First-principles data

formula & system & functional & remark & core-level O 1s binding energy (from the vacuum level of the adsorbate-free surface, calibrated to one measured line) [eV] & core-level O 1s binding-energy shift (relative to the substrate's own line) [eV] & final-state (screening) part of the O 1s shift (relative to the substrate's own line) [eV] \\
\hline
OH-terminated α-cristobalite SiO$_2$(101) bearing 4.9 single Si–OH groups per square nanometer & O atom (in Cl2HO3Si; bonded to H and O; accepting an H bond from O, donating an H bond to O) of the adsorbed product of the step O-SiHCl2* + O3 → O-SiCl2(OOOH)* (earlier: SiHCl3 binds at O-H and loses Cl as HCl), adsorbed at an areal density of 0.61/nm² & r²SCAN ΔSCF on r²SCAN+rVV10 geometries & its lab check passed, but had no case like this; the product may have lower forms; less sure, as electrons probably drifted into a level that the hole pulls down & 539.73 & 1.76 & -0.01 \\